transition-state theory on RPBE//r2SCAN+rVV10 predicts that the reaction O-SiH3* + Me2NNH2 → O-SiH2(NHNMe2)* + H2 (co-reactant's ligand exchange; following O-H* + SiH3(NiPr2) → O-SiH3* + HNiPr2; the grafted Si is bonded to one O of the surface) on α-cristobalite SiO2(101) with a single-silanol surface concentration of 4.9 × 10¹⁴ cm⁻² (cell area 1.63 nm²) (remark: r2SCAN+rVV10 missed its lab check on barriers) has a log10 of the barrier-crossing rate in s⁻¹ per vacant site from the gas phase at 100 °C and 1 Torr of -17.0, a log10 of the barrier-crossing rate in s⁻¹ per vacant site from the gas phase at 200 °C and 1 Torr of -13.6, a log10 of the barrier-crossing rate in s⁻¹ per vacant site from the gas phase at 300 °C and 1 Torr of -11.4, a log10 of the barrier-crossing rate in s⁻¹ per vacant site from the gas phase at 400 °C and 1 Torr of -9.8 and a lg(k/s⁻¹) for passage over the barrier from the adsorbed state at 100 °C of -6.0.

transition-state theory on r2SCAN+rVV10 predicts that the etch step (*Ge)GeF3 + H(g) → *Ge• + GeHF3(g) (H• breaking the last Ge-Ge back bond; once the site has reacted with 2 F2) on Ge(110), with one F on each top Ge atom (1.36 nm² cell) (remark: this method missed its lab check on barriers; a barrierless path may exist; semilocal DFT tends to lower or remove radicals' barriers) has a log10 r (r in s⁻¹ per free site) from the gas phase at 1 Torr, 25 °C of -1.7, a log10 r (r in s⁻¹ per free site) from the gas phase at 1 Torr, 250 °C of 1.2 and a log10 r (r in s⁻¹ per free site) from the gas phase at 1 Torr, 600 °C of 2.8.

transition-state theory on HSE06-D3(BJ)//r2SCAN+rVV10 predicts that the reaction Cr(CO)6 → Cr(CO)5* + CO (neutral ligand's displacement) on β-Si3N4(0001) surface with 6.0 NH2/nm² and 6.0 NH/nm² (1.50 nm² supercell) (remark: not checked against measurements) has a log10 r (r in s⁻¹ per free site), from the gas phase at 1 Torr and 100 °C of -13.7, a log10 r (r in s⁻¹ per free site), from the gas phase at 1 Torr and 200 °C of -10.5, a log10 r (r in s⁻¹ per free site), from the gas phase at 1 Torr and 300 °C of -8.3, a log10 r (r in s⁻¹ per free site), from the gas phase at 1 Torr and 400 °C of -6.8, a common logarithm of the rate constant in s⁻¹ for the adsorbed reactant to cross the barrier at 100 °C of -7.9 and a common logarithm of the rate constant in s⁻¹ for the adsorbed reactant to cross the barrier at 200 °C of -3.5.